[r2SCAN] CaMgO2 (space group Pmmn, no. 59), +0.8% biaxial strain in the (001) plane: lowest optical phonon at the zone centre (negative if imaginary) = 57.14 cm⁻¹, mean electronic relative permittivity = 3.373, long-wavelength refractive index (mean over directions) = 1.837
[WC] K2SiCl6 (space group Fm-3m, no. 225): lowest optical phonon at the zone centre (negative if imaginary) = 20.52 cm⁻¹
[PBEsol] Ir2InPb (space group P4/mmm), on the lattice of Ir2InGa: lowest optical phonon at the zone centre (negative if imaginary) = 102.1 cm⁻¹
[r2SCAN] CaGaH5 (space group P21, no. 4): lowest optical phonon at the zone centre (negative if imaginary) = 66.26 cm⁻¹
[HSE06] NbPdS2 (space group P-6m2): lowest optical phonon at the zone centre (negative if imaginary) = 98.56 cm⁻¹
[HSE06] MoIrZn (space group P4mm): lowest optical phonon at the zone centre (negative if imaginary) = 78.86 cm⁻¹
[PBEsol] ZrNi2P2 (space group P-3m1): lowest optical phonon at the zone centre (negative if imaginary) = 150.3 cm⁻¹, resistivity from phonons at 300 K (in the basal plane) = 19.47 μΩ cm, resistivity from phonons at 300 K (along c) = 16.02 μΩ cm, electron-phonon coupling constant λ = 0.420, electrons' mean free path at 300 K = 5.252 nm
[r2SCAN] YGaH6 (space group R-3m, no. 166): lowest optical phonon at the zone centre (negative if imaginary) = -456.5 cm⁻¹
[PET-OMat-S (machine-learned potential)] CaAl3Ge (space group Cm, no. 8) (remark: doubtful): lowest optical phonon at the zone centre (negative if imaginary) = 90.72 cm⁻¹
[PBEsol] Ti3Nb3Al2C4 (space group P3m1, no. 156): lowest optical phonon at the zone centre (negative if imaginary) = 74.77 cm⁻¹, resistivity from phonons at 300 K (in the basal plane) = 27.61 μΩ cm, resistivity from phonons at 300 K (along c) = 116.1 μΩ cm, electron-phonon coupling constant λ = 0.284, electrons' mean free path at 300 K = 7.051 nm
[r2SCAN] SnGeS4 (space group I-4), +4.5% biaxial strain in the (100) plane, other dimensions held: lowest optical phonon at the zone centre (negative if imaginary) = 75.55 cm⁻¹
[MACE-MPA-0+D3(BJ) (machine-learned potential)] SiBr2Cl (space group C2/m, no. 12), at 2 GPa: lowest optical phonon at the zone centre (negative if imaginary) = 28.44 cm⁻¹
[PET-OMAD-S+D3(BJ) (machine-learned potential)] In3Al3Sb2As4 (space group P3m1, no. 156): lowest optical phonon at the zone centre (negative if imaginary) = 27.74 cm⁻¹
[r2SCAN] Cd3Sn2SeTe4 (space group I4mm, no. 107), on the lattice of Pb3Sn2SeTe4 (remark: doubtful: a control may not isolate what it is meant to, or may not be quite as described): lowest optical phonon at the zone centre (negative if imaginary) = -75.75 cm⁻¹
[PBEsol] TaRhPdAg (space group Pmmm, no. 47): lowest optical phonon at the zone centre (negative if imaginary) = 91.89 cm⁻¹
[HSE06] HgScAu2Si2 (space group P-6m2, no. 187): lowest optical phonon at the zone centre (negative if imaginary) = 65.22 cm⁻¹